tetragonal BaZnAl₃ (I4mm, No. 107), neutral vacant Al site (4-fold site), 45-atom simulation cell by HSE03 => density of states within about 0.4 eV of the Fermi level 0.312 states/eV per atom
monoclinic Ta₂Nb₄Si₅ (C2/c, No. 15), W at the Ta position, substitution level 1/8 by r²SCAN+SOC => density of states within about 0.4 eV of the Fermi level 0.485 states/eV per atom
trigonal HfZr₂PtTe₈ (P3m1, No. 156) by r²SCAN+D3(BJ) => density of states within about 0.4 eV of the Fermi level 0.247 states/eV per atom
cubic ScHf₆N₈ (Fm-3m, No. 225) by HSE => density of states within about 0.4 eV of the Fermi level 0.131 states/eV per atom